[DFT-r2SCAN] RuFeBa3O8 (R3m): electron spin polarization in an energy window around EF = 6.44 %, highest spin moment of any atom = 3.091 Bohr magnetons
[r2SCAN+rVV10] Ag5Zr (P4/mmm), point defect Cu_Ag (site 3 of 3), 1 in every 20 substituted: energy of substitution = 0.24 eV